Computed values

crystal  symmetry  case  method  remark  isotropic hyperfine interaction with the oxygen-17 nucleus [MHz]  electron–nuclear dipolar coupling constant T for ¹⁷O (A∥ = A_iso + 2T) [MHz]
alpha-quartz silica  P3221  B–Mg defect pair (B_Si–Mg_Si), charge -2, spin 1/2, about C1 symmetry, nucleus: O with 1 B at 1.45 Å and 1 Si at 1.59 Å, 2.3 Å from the atom with the most spin  r2SCAN on HSE06 geometries  in a test radical the isotropic part was over 25% off the all-electron value  -19.6  -12.6